Calculated properties

Task: estimate the transition-state theory on HSE06-D3(BJ)//r2SCAN+rVV10 result for aniline adsorbed on amorphous WO3 with 4.1 OH per nm² (a model of tungsten's native oxide) (1.46 nm² cell) (remark: not checked against measurements; one patch of a glass that a learned potential made).
Answer: Arrhenius activation energy of molecular desorption at 250 °C 1.02 eV, log10(k_des/s⁻¹) for molecular desorption at 150 °C 5.6, log10(k_des/s⁻¹) for molecular desorption at 250 °C 7.9, log10(k_des/s⁻¹) for molecular desorption at 350 °C 9.5 and log10(k_des/s⁻¹) for molecular desorption at 450 °C 10.6

Task: estimate the r2SCAN+rVV10 result for the reaction Ru(tmm)(CO)3 → Ru(tmm)(CO)2* + CO* (Ru(tmm)(CO)3 = tricarbonyl(trimethylenemethane)ruthenium) at a full inhibitor layer of butyltrihydroxysilane (bound by Si(nBu)(OH)3 → SiC4H11O3* + ½ H2; 5.6 per nm²) on clean (100) surface of TiN (1.78 nm² supercell) (remark: not checked against measurements; a surface atom is drawn up, over an unknown barrier; from a constrained structure, not a true saddle).
Answer: transition-state energy referenced to the reactants at infinite separation 9.49 eV and ETS(inhibited) − ETS(uninhibited), each at its best site 10.26 eV

Q: What does DFT-r2SCAN give for an O atom (neighbours Zn at 1.92 Å (which has 4 O), Zn at 1.95 Å (4 O), In at 2.09 Å (6 O); 3.96 Å from the defect) at an O vacancy (charge 0; the missing O was bonded to 2 In and 2 Zn; nearest metals In at 1.5 Å, Zn at 1.9 Å, In at 2.6 Å, Zn at 3.0 Å and Zn at 3.0 Å) in amorphous In-Zn-O with In:Zn = 1:2 (remark: such values missed their lab check; a learned potential made the glass)?
A: The ¹⁷O quadrupolar coupling constant C_Q is 5.47 MHz and the electric-field-gradient (EFG) asymmetry η is 0.74.

Q: What does RPBE//rev-vdW-DF2 give for the loss of one H atom from adsorbed SiHOH to the Mo(111) surface, leaving SiOH* and H*?
A: The reaction barrier measured from the adsorbed reactant is 0.13 eV.

Q: What does HSE06 ΔSCF give for a Si atom (bonded to 3 O at 1.63 to 1.64 Å and 1 N at 1.70 Å; bonded to the added N; 5.7 Å into the amorphous SiO2 from the interface) at an O vacancy with added NH (charge 0; 6.3 Å into the amorphous SiO2 from the interface) in a stack of model 2 of an amorphous SiO2 film on amorphous InGaZnO4 (remark: atoms' shifts narrowly missed their lab check; one small model of the interface; the frozen core made Si's shifts 12% too large in test molecules)?
A: The defect-induced shift in the Si 2p binding energy of the same atom is -0.40 eV.

Task: estimate the CCSD(T)//ωB97X-D3(BJ) result for the gas-phase dissociative ionization e⁻ + GaCl(OiPr) → GaCl + OiPr⁺ (rearranged) + 2 e⁻ (remark: not checked against measurements).
Answer: thermochemical onset at 0 K 7.28 eV

Q: What does ωB97X-D3(BJ) give for the reactant complex of the gas-phase oxidative addition Rh(C2H4)Cp + CH4 → RhH(C2H4)(CH3)Cp (singlet)?
A: The C–H separation for the bond that undergoes scission in the reaction is 1.13 angstrom, the C-H Mayer bond order (bond broken by the reaction) is 0.85, the Rh-C bond distance (bond that forms during the reaction) is 2.53 angstrom, the bond order (Mayer) of the Rh–C bond formed on going from reactants to products is 0.21, the Rh-H bond distance (bond that forms during the reaction) is 1.90 angstrom and the bond order (Mayer) of the Rh–H bond formed on going from reactants to products is 0.16.

Task: estimate the TASK result for a vacant O site near the interface of amorphous Al2O3 on bixbyite-phase In2O3(001) (in the bixbyite In2O3 region, d = 7.3 Å from interface 1) (remark: one site in one model; shallow levels aren't counted).
Answer: lowest-energy charge state when the Fermi level lies at the valence band edge of bixbyite In2O3 2 e and charge state of lowest formation energy with EF at the CBM of In2O3 in the bixbyite structure 0.00 e

Q: What does r2SCAN+rVV10//rev-vdW-DF2 give for the acac-release step BHOC(CH3)(CHC(CH3)(O))* ⟶ acac* + BH* at the Rh(211) surface (acac: acetylacetonate) (remark: the same calculation in rev-vdW-DF2 missed its lab check; a bond is so stretched that an adsorbate may be little more than its pieces; the slab's lower magnetic state isn't used; further bonds break past the saddle)?
A: The reaction barrier measured from the adsorbed reactant is 0.47 eV.

Q: What does r2SCAN+rVV10 on rev-vdW-DF2 geometries give for an ordered monolayer of the phosphonic acid C18H39O3P (R-PO(OH)2 → RPO3H* + H*, R = octadecyl, H* on a surface anion) on bare rutile SnO2(110) (remark: not checked against measurements; sensitive to the slab's thickness; a small difference, which magnifies errors; at one density or more, not every molecule is bonded to the surface; at one density or more, protons moved, so the layer isn't quite the equation's product; at one density or more, a proton has passed between the heads, so the equation gives their average form)?
A: The differential reaction energy per molecule from 3.11 to 4.66 molecules/nm² (negative = favorable) is -2.8 eV.

Q: What does DFT-r2SCAN give for an O atom (bonded to 3 Ga; 3.29 Å from the defect) at an O vacancy holding one H (charge -1; as H on metal; the missing O was bonded to 3 Ga; nearest metals Ga at 1.7 Å, Ga at 1.9 Å, Ga at 2.3 Å, Ga at 3.4 Å and Ga at 3.6 Å) in glassy Ga2O3 (remark: not checked against measurements; a learned potential made the glass; metals trap two of the electrons, and in HSE06 such forms are almost never as stable as charge +1; without the cell's charged background, about 0.2 eV higher per unit of positive charge; with the core hole its sign may differ)?
A: The O 1s binding energy shift without final-state effects, relative to the O average in the defect-free film is -0.15 eV and the O 1s binding energy shift without final-state effects, relative to the same atom in the absence of the defect is 0.07 eV.

Q: What does DFT-r2SCAN give for an In atom (neighbours O at 2.10, 2.16, 2.17 and 2.21 Å; H at 1.81 Å; nearest metal In at 3.26 Å; 1.81 Å from the defect) at an O vacancy holding two H (charge 0; as two H on metals; the missing O was bonded to 2 In, 1 Ga and 1 Zn; nearest metals Zn at 1.9 Å, Ga at 2.1 Å, In at 2.5 Å, In at 3.1 Å and In at 3.6 Å) in In-Ga-Zn oxide (amorphous, 3:2:1 metal atomic ratio) (remark: such values missed their lab check, which had only other elements; a learned potential made the glass)?
A: The ¹¹⁵In quadrupole coupling C_Q (eQV_zz/h) is 364 MHz and the electric-field-gradient (EFG) asymmetry η is 0.43.

Task: estimate the ωB97X-D3(BJ) result for the gas-phase abstraction Mo(N(CH3)2)4 + OH → Mo(CH3NCH2)(N(CH3)2)3 + H2O.
Answer: first product's Hirshfeld charge on molybdenum 0.73 e, length of the newly formed O–H bond in the second product 0.96 angstrom, Mayer bond order (MBO) of the newly formed O–H bond in the second product 1.00 and Hirshfeld atomic charge of O in the second reaction product -0.33 e

Task: estimate the DFT (LDA) result for monoclinic (P21/c) Hf0.5Zr0.5O2 with Lu on 12.5% of the cation sites and Ta on 12.5% of the cation sites (stress-free, one quasi-random Hf12Zr12Lu4Ta4O64 cell) (remark: not checked against measurements).
Answer: shortest edge length of the pseudo-cubic unit cell 5.064 angstrom, median of the three pseudocubic lattice parameters 5.166 angstrom and longest edge of the pseudocubic cell 5.220 angstrom

Q: What does transition-state theory with Eckart tunneling on ωB97M-V//ωB97X-D3(BJ) give for the gas-phase reaction C6H5NH2 + cyclo[CH2SiH2CH2SiH2] → C6H5NHSiH2CH2SiH2CH3 (second reactant: a molecular model of a carbosilane ring of two Si; surface modeled: a low-k organosilicate) (remark: not checked against measurements)?
A: The log10 per-collision reaction probability (HPL, 100 °C) is -25.0, the log10 per-collision reaction probability (HPL, 200 °C) is -21.0, the log10 per-collision reaction probability (HPL, 300 °C) is -18.4 and the log10 per-collision reaction probability (HPL, 400 °C) is -16.6.

Task: estimate the r2SCAN with HSE06 band edges + a polaron self-interaction correction result for Zn on Hf's site in HfSiO4 in I41/amd (remark: a charge may not be stable; the host's gap may be too narrow; the carriers probably lie mostly on the host's atoms).
Answer: E(−1/−2) - E_VBM 1.58 eV and E_CBM - E(−1/−2) 5.66 eV

Q: What does transition-state theory on optB88-vdW//r2SCAN+rVV10 (no better than guessing on published processes) give for the initial uptake of tricarbonyl(trimethylenemethane)ruthenium after the inhibitor acetylacetone (enol) (100 Pa; a full layer wherever it stays) on bare Ru(0001) versus amorphous TiO2 with 4.1 OH per nm² (precursor at 10 Pa) (remark: r2SCAN+rVV10 missed its lab check on sticking probabilities; first steps on ideal surfaces, not a film's selectivity; one patch of a glass that a learned potential made; the limits are for a further step that takes 1 s or no time; this approach missed its lab check on selectivity; uptake on Ru(0001) is rough)?
A: The minimum log10 ratio of the uptake rate on Ru(0001) to that on TiO2 at 150 °C is 0.9 and the upper limit of the log10 uptake-rate ratio Ru(0001)/TiO2 at 150 °C is 3.9.

Q: What does HSE06 ΔSCF on r2SCAN+rVV10 geometries give for an F atom (bonded to Ti; accepting 2 H bonds from O; one of 2 alike) of intact adsorbed TiF4 on hydroxyl-covered (0001) face of alpha-Al2O3 bearing 15.3 bridged OH groups per square nanometre (surface coverage 0.73 nm⁻²) (remark: its lab check passed, but had no case like this)?
A: The F 1s XPS binding energy referred to the vacuum level of the surface before adsorption and calibrated to a single measured peak is 689.08 eV.

Task: estimate the r2SCAN+rVV10 result for magnesium- and zirconium-codoped wurtzite Al0.75Sc0.25N, with 8.33% and 8.33% of cation sites occupied, respectively (fully relaxed, single Al28Sc12Zr4Mg4N48 SQS, single domain).
Answer: piezoelectric tensor component e33 at fixed internal coordinates -0.48 C/m², internal-strain term of e33 3.24 C/m² and clamped-ion elastic constant C33 351 GPa

Task: estimate the DFT-r2SCAN result for a Ga atom (bonded to 5 O; 2.98 Å from the defect) at interstitial H (charge -1; as a hydroxyl; nearest metals Zn at 2.5 Å, In at 2.5 Å, Zn at 2.6 Å, Zn at 2.6 Å and In at 2.7 Å) in In-Ga-Zn oxide (amorphous, 1:1:4 metal atomic ratio) (remark: not checked against measurements; a learned potential made the glass; it may ionize in a larger cell; metals trap two of the electrons, and in HSE06 such forms are almost never as stable as charge +1; includes a lasting rearrangement of the glass; without the cell's charged background, about 0.2 eV higher per unit of positive charge; with the core hole its sign may differ).
Answer: Ga 1s binding energy shift without final-state effects, relative to the Ga average in the defect-free film 0.21 eV and Ga 1s binding energy shift without final-state effects, relative to the same atom in the absence of the defect 0.08 eV

Q: What does r2SCAN with half a core hole give for an O atom (of a hydroxyl; neighbours Ga at 1.86 Å (which has 4 O), In at 2.14 Å (5 O); H at 1.038 Å; 1.04 Å from the defect) at interstitial H (charge +1; as a hydroxyl; nearest metals Ga at 2.4 Å, In at 2.7 Å, Ga at 2.8 Å, In at 2.9 Å and In at 3.1 Å) in amorphous In-Ga-O with In:Ga = 1:1 (remark: such values missed their lab check; a learned potential made the glass; includes a lasting rearrangement of the glass)?
A: The defect-induced shift of the same atom's O K-edge onset is 1.53 eV and the O K-edge absorption centroid shift relative to the same atom without the defect is 1.77 eV.

Q: What does r2SCAN+rVV10 give for a short-circuited ZrB2(0001)/HfO2(001)/ZrB2(0001) capacitor with a polar Pca2_1 film and B-terminated electrodes (sharp-interface monodomain model, 8 cation planes, ZrB2 (AlB2 prototype) strained to the film's in-plane cell, cubic fluorite reference for P) (remark: not checked against measurements)?
A: The zero-field OOP polarization of the mid-film geometry (ref. cubic fluorite) is 64.7 μC/cm2, the electric displacement field at the center of the film is 66.5 μC/cm2, the out-of-plane strain εzz in the middle of the film (vs. bulk at the same in-plane lattice constants) is -0.7 % and the mean bulk cation–anion polar displacement along the out-of-plane direction is 0.29 angstrom.

Q: What does ωB97M-V/SMD//B3LYP-D4 give for the fourth transition state in the aqueous cleavage of the Si-O bond of SiF3-OSi(CH3)3 (a cluster model of a silylated oxide or low-k film) by HF with H3O⁺ (3 further explicit waters, etchant at 1 mol/L, its parts already together, associative path; at this point: Si-O breaks)?
A: The Si-O Wiberg bond order (bond to the leaving group) is 0.04, the IAO charge on the central Si atom is 2.07 e and the leaving O atom charge (IAO) is -0.81 e.

Q: What does DFT-HSE06 give for I_Se in free-standing monolayer InSe (remark: such sites, shapes and spins missed their lab check)?
A: The total spin moment, charge state +1 is 0.0 Bohr magnetons, the nearest-neighbor distance of the I atom (to In) in the +1 charge state is 2.99 angstrom, the Bader (QTAIM) charge of the I atom, q = +1 is -0.43 e, the total spin moment, charge state -1 is 0.0 Bohr magnetons, the nearest-neighbor distance of the I atom (to In) in the -1 charge state is 2.82 angstrom and the Bader (QTAIM) charge of the I atom, q = -1 is -0.51 e.